Computed values

Crystal	Case	Functional	Born effective charge Z* of Ca (average) [e]	Born effective charge Z* of Hf (average) [e]	Born effective charge Z* of Zr (average) [e]	Born effective charge Z* of O (average) [e]
Hf0.5Zr0.5O2:Ca (Pca2₁, 3.12% cation-site substitution, 1.56% of O sites vacant for charge balance)	(111) film at -1% biaxial strain, one quasi-random Zr16Hf15CaO63 cell	r2SCAN+rVV10	2.55	5.22	5.30	-2.63